Calculated properties

formula & space group & method & result \\
\hline
Y3SbO7 & P-1 & r²SCAN & elastic stiffness C24 5.3 GPa; elastic stiffness C25 -0.4 GPa; elastic stiffness C26 16.4 GPa; elastic stiffness C34 14.1 GPa; elastic stiffness C35 -11.7 GPa; elastic stiffness C36 9.4 GPa \\
Sc3Zn2Ga3 & Cmcm & r²SCAN & elastic stiffness C44 64.6 GPa; elastic stiffness C55 69.8 GPa; elastic stiffness C66 67.3 GPa \\